Ca4YO(BO3)3 (space group Cm), electrons by r²SCAN+SOC => peak τ-scaled power factor σS²/τ at 300 K 3.7 ×10¹⁰ W/(m K² s), peak τ-scaled power factor σS²/τ at 600 K 11 ×10¹⁰ W/(m K² s), peak τ-scaled power factor σS²/τ at 900 K 18 ×10¹⁰ W/(m K² s)
InSe3 (space group No. 1), electron carriers by r²SCAN+SOC (remark: The undoped crystal's own electrons and holes change the coefficient by 10 μV/K or more up to 10¹⁸ per cm³ at 900 K, and the second set's often at heavier doping and lower temperature too. Those values hang on the gap, and on giving electrons and holes the same relaxation time. r2SCAN usually makes a gap too narrow. HSE06 gives these bands a gap of 1.37 eV) => peak τ-scaled power factor σS²/τ at 300 K 5.8 ×10¹⁰ W/(m K² s), peak τ-scaled power factor σS²/τ at 600 K 17 ×10¹⁰ W/(m K² s), peak τ-scaled power factor σS²/τ at 900 K 27 ×10¹⁰ W/(m K² s)
ScAl3N4 (space group No. 8), electron carriers by HSE06+SOC => peak τ-scaled power factor σS²/τ at 300 K 12 ×10¹⁰ W/(m K² s), peak τ-scaled power factor σS²/τ at 600 K 34 ×10¹⁰ W/(m K² s), peak τ-scaled power factor σS²/τ at 900 K 53 ×10¹⁰ W/(m K² s)
Sc2SeS2 (space group No. 71), free holes by HSE06+SOC => peak thermoelectric power factor per relaxation time at 300 K for a thermopower magnitude of 100 μV/K or more 11 ×10¹⁰ W/(m K² s)
CsNaTiO3 (space group No. 63), free holes by r²SCAN+SOC => peak τ-scaled power factor σS²/τ at 300 K 22 ×10¹⁰ W/(m K² s), peak τ-scaled power factor σS²/τ at 600 K 39 ×10¹⁰ W/(m K² s), peak τ-scaled power factor σS²/τ at 900 K 50 ×10¹⁰ W/(m K² s)
Ca2Ti3O8 (space group No. 12), free holes by r²SCAN+SOC => peak τ-scaled power factor σS²/τ at 300 K 23 ×10¹⁰ W/(m K² s), peak τ-scaled power factor σS²/τ at 600 K 33 ×10¹⁰ W/(m K² s), peak τ-scaled power factor σS²/τ at 900 K 35 ×10¹⁰ W/(m K² s)
SrCaZnP2 (space group No. 36), free holes by r²SCAN+SOC (remark: The undoped crystal's own electrons and holes change the coefficient by 10 μV/K or more up to 10¹⁸ per cm³ at 600 K and up to 10¹⁹ at 900 K, and the second set's often at heavier doping and lower temperature too. Those values hang on the gap, and on giving electrons and holes the same relaxation time. r2SCAN usually makes a gap too narrow. HSE06 gives these bands a gap of 0.99 eV) => peak τ-scaled power factor σS²/τ at 300 K 4.4 ×10¹⁰ W/(m K² s), peak τ-scaled power factor σS²/τ at 600 K 12 ×10¹⁰ W/(m K² s), peak τ-scaled power factor σS²/τ at 900 K 21 ×10¹⁰ W/(m K² s)
Bi(SO3)F (space group No. 11), free holes by HSE06+SOC => peak τ-scaled power factor σS²/τ at 300 K 13 ×10¹⁰ W/(m K² s), peak τ-scaled power factor σS²/τ at 600 K 26 ×10¹⁰ W/(m K² s), peak τ-scaled power factor σS²/τ at 900 K 33 ×10¹⁰ W/(m K² s)